Calculated properties

| Compound | Symmetry | Case | Theory | Remark | Result |
|---|---|---|---|---|---|
| (001) facet of monoclinic HfO2 hydroxylated to 7.6 bridging OH sites per nm² | - | band of the Mo-O stretch of O bonded to Hf and Mo (one mode per cell) at the reacting site after the step O-H* + MoO2Cl2 → O-MoO2Cl* + HCl, supercell cross-section 1.1 nm² | r2SCAN+rVV10 | such values missed their lab check in r2SCAN+rVV10; the product may have lower forms | vibrational frequency in the harmonic approximation 877 1/cm; harmonic vibrational frequency upon H-to-D isotopic substitution 875 1/cm |
| α-cristobalite SiO2(101) with a single-silanol density of 4.9 nm⁻² | - | band of the O-C stretch of CH2 bonded to C and O (mixed with the skeletal bend at CH2 bonded to C and O; rock of CH2 bonded to C and O; the lower in wavenumber of 2 such; one mode per cell) at the reacting site after the step O-HfCl3* + glycol → O-HfCl2(OCH2CH2OH)* + HCl (earlier: HfCl4 binds at O-H and loses Cl as HCl), supercell cross-section 1.6 nm² | r2SCAN+rVV10 | such values missed their lab check in r2SCAN+rVV10; the product may have lower forms | vibrational frequency in the harmonic approximation 1024 1/cm |
| hydroxylated bixbyite-type Y2O3(111) (3.1 bridging OH nm⁻²) | - | band of the antisymmetric deformation of CH3 bonded to Si (6 modes per cell) at the reacting site after the step O-H* + SiMe3(NMe2) → O-SiMe3* + HNMe2, supercell cross-section 1.9 nm² | GGA-PBEsol | such values missed their lab check in r2SCAN+rVV10; the product may have lower forms | intensity-weighted band centre (harmonic) 1400 1/cm |
| wurtzite AlN | No. 186 | Li_Al–H_i center, charge -1, C3v symmetry, local vibrational mode: the 2nd highest of 2, mostly of atoms other than the defect's H and Li, in a phonon gap | PBEsol at r2SCAN's lattice | its lab check passed, but had no case like this | vibrational frequency in the harmonic approximation 589 1/cm |
| (2×1) reconstruction of clean Si(001) | - | gain peak (mostly the Si-H stretch of SiH bonded to three Si) in the infrared difference spectrum (after less before, reacting groups only, field normal to the surface, 20 cm-1 line width) of the step SnH4(g) → SnH3* + H* (at neighbouring atoms of two dimers in one row (bare Si and bare Ge)), supercell cross-section 2.4 nm² | r2SCAN+rVV10 | the product may have lower forms | vibrational frequency in the harmonic approximation 2166 1/cm |
| Ru(0001) with no preadsorbed species | - | band of the C-H stretch of CH3 bonded to two Ru (the lower in wavenumber of 2 such; one mode per cell) at the reacting site after the step AlMe3 → AlMe2* + Me*, supercell cross-section 1.0 nm² | rev-vdW-DF2 | such values missed their lab check in r2SCAN+rVV10; the product may have lower forms | vibrational frequency in the harmonic approximation 2261 1/cm |
| (0001) surface of β-Si3N4 bearing 6.0 NH2 and 6.0 NH per square nanometer | - | band of the rock of NH2 bonded to Si (mixed with the twist of NH2 bonded to Hf and Si; the higher in wavenumber of 2 such; one mode per cell) at the reacting site after the step N-H* + N-Hf(NH2)3* → (N)2Hf(NH2)2* + NH3 (earlier: HfCl4 binds at N-H and loses Cl as HCl, then NH3 replaces the grafted group's Cl with NH2, releasing HCl (three times)), supercell cross-section 1.5 nm² | GGA-PBEsol | such values missed their lab check in r2SCAN+rVV10; the product may have lower forms | vibrational frequency in the harmonic approximation 941 1/cm |
| Mo(110) with no preadsorbed species | - | band of the antisymmetric deformation of CH3 bonded to Si (2 modes per cell) at the reacting site before the step Cl* + SiMe3* → SiMe3Cl (earlier: SiMe3Cl dissociates at its bond to Cl), supercell cross-section 1.1 nm² | GGA-PBEsol | such values missed their lab check in r2SCAN+rVV10 | intensity-weighted band centre (harmonic) 1370 1/cm |
| wurtzite GaN | - | Be_Ga–Be_i center, charge +1, Cs symmetry, local vibrational mode: the 5th highest of 10, mostly of atoms other than the defect's Be and Be, in a phonon gap | r²SCAN | its lab check passed, but had no case like this | vibrational frequency in the harmonic approximation 507 1/cm |
| amorphous InGaZnO4 with 6.9 OH per nm² | - | band of the bend of OH bonded to two Zn (the lower in wavenumber of 2 such; one mode per cell) at the reacting site after the step O-AlCl2* + H2O → O-AlCl(OH)* + HCl (earlier: AlCl3 monomer binds at O-H and loses Cl as HCl), 1.2 nm² cell | rev-vdW-DF2 | such values missed their lab check in r2SCAN+rVV10; one small patch, and a learned potential made the glass; the product may have lower forms | vibrational frequency in the harmonic approximation 627 1/cm |